First-principles data

[r2SCAN+rVV10] Ca5B3N6 (Im-3m): density = 2.68 g/cm3, E_compound − E_competing phases = 36 meV atom⁻¹, cohesive energy = 5.51 eV per atom, density of states at the Fermi level = 0.37 per eV per atom
[r²SCAN] B20 FeGe(110) surface (P2_13): surface formation energy = 1.12 J/m^2
[r2SCAN+rVV10] Cd2TeS (I-42d): density = 5.42 g/cm3, E_compound − E_competing phases = 19 meV atom⁻¹, cohesive energy = 2.69 eV per atom
[r²SCAN] Rb2Te3O7 (P-1): bulk elastic modulus = 21 GPa